DFT results

ωB97X-D3(BJ) run on the gas-phase ligand exchange RhCl(CO)2 + GeH4 → RhH(CO)2 + GeH3Cl finished: Rh-H distance (new bond, first product) = 1.52 Å, MBO(Rh–H) for the new bond in the first product = 0.92, Hirshfeld charge of Rh in the first product = 0.08 e, r_Ge–Cl (new bond in product 2) = 2.15 Å, Mayer bond order between the newly bonded Ge and Cl atoms in the second product = 1.01, q_Hirshfeld(Ge) in product 2 = 0.33 e